Simulation summary

BaPtNiAl5 [Imm2], (100) surface, 4.1 Å film / DFT-r2SCAN / work function 3.1 eV
B4PAs2Sb [R3m], (11-20) surface, film 3.4 angstroms in thickness / HISS+SOC / calculated smallest direct gap 2.486 eV
MgY2Pd3Al4 [P-4m2] / HISS / density of states within about 0.4 eV of the Fermi level 0.445 states/eV per atom
Cd5Zn2S6Se [R3m], neutral S vacancy (site 3 of 6), 42-atom simulation cell, with respect to the elemental phases / r2SCAN+D3(BJ) / formation energy 3.0 eV
AcRhH6 [R-3m], Co incorporated on the Rh sublattice, substitution level 1/4 / DFT-r2SCAN / lattice constant a 4.777 Å / lattice constant c 12.03 Å / mean distance from the doped site to its 6 nearest neighbours 1.526 Å / change in volume per atom -2.024 %
Sr2ZnIn2 [C2/m], Mg incorporated on the Zn sublattice, substitution level 1/6 / DFT-PBEsol / substitution energy 0.2 eV
CaAlSiN3 [P2_1], (100) surface, film 9.8 angstroms in thickness / TASK (remark: doubtful: the result may have an error that comes from the set-up or the analysis) / calculated band gap 3.4 eV; vs expt.: bulk CaAlSiN3 (orthorhombic, Cmc21): band gap 4.91 eV
MnP-type FeAs, (001) surface, film 11.8 angstroms in thickness / DFT-PBEsol (remark: not the ground state) / surface energy 1.9 J/m2
Ag2RhAu [Cmmm] / PET-OMat-S (machine-learned potential) / volume 17 Å³/atom
Zr2SSeTe2 [Pm], 2D slab, 2-layer / DFT (LDA) / calculated band gap 0.0 eV
ZrRh3Zn2 [P-3m1], Nb incorporated on the Zr sublattice, substitution level 1/6 / mTASK / density of states within about 0.4 eV of the Fermi level 0.313 states/eV per atom
Cu2Co2Cl6IBr [P1] / DFT-r2SCAN / density of states within about 0.4 eV of the Fermi level 0.584 states/eV per atom / spin polarisation near the Fermi level -65.83 % / largest spin moment on one atom 2.636 μB